Simulation summary

crystal, case, method, remark, H(TS) − H(separated reactants) at 298 K for triplet step 1 of 2 [kJ/mol]
gas-phase ligand exchange NiH(tmeda)Cl + BH3 → NiH2(tmeda) + BH2Cl, tmeda: tetramethylethylenediamine, PBE0-D3(BJ)//ωB97X-D3(BJ), not checked against measurements; a ground state's spin is unsure, -5.9